DFT results

With DFT (r2SCAN), we obtain for NbRhP in Pnma a lattice parameter along the a axis of 6.350 Å, a cell length b of 3.746 Å and a c of 7.154 Å.
Calculations on the (11-20) surface of O6TaTi2 in P-31m (slab thickness = 7.4 Å) with PBEsol+DMFT yield a maximum dynamically screened moment of a d shell in the paramagnetic state of 0.624 μB, a largest instantaneous d-shell moment m_inst of 1.335 μB and a mass enhancement factor of 1.461.
With HISS, we obtain for Cu_i^0 in As4Cd2GeSn in I-42m (32-atom supercell) a density of electronic states g(E) within roughly 0.4 eV on either side of the Fermi level of 0.109 states/eV per atom.
With DFT (r2SCAN), we obtain for N_i^0 in As2Ga7N2P3 in P1 (28-atom supercell) a total spin magnetic moment of the cell of 1 μB and a maximum site-projected spin moment of 0.160 μB.
Calculations on P substituting for Se (next to 3 Ge) in SnGeS2Se2 in P3m1 (1 in 8) with HSE06+D3(BJ) yield a calculated widest DOS gap near the Fermi level EF of 0.386 eV, a calculated energy of the lowest unoccupied state relative to the highest occupied state of 0.386 eV, a total spin magnetic moment of the cell of 1 μB and a maximum site-projected spin moment of 0.377 μB.
With r²SCAN+SOC, we obtain for the (1 0 0) surface of Ge2IrLaMg in I-4m2 (slab thickness = 12.5 Å) a workfunction of 3.63 eV.
Calculations on In2Ga3AlP4Sb2 in Cm with DFT (r2SCAN) yield an average nearest-neighbor distance around In (CN = 4) of 2.614 Å and an average nearest-neighbor distance around Ga (CN = 4) of 2.473 Å.
With rev-vdW-DF2, we obtain for O_i^0 in F6GaNb in P312 (24-atom simulation cell, with respect to the elemental phases) (remark: doubtful: it includes the strain energy of another functional's geometry) a ΔEf of -1.98 eV.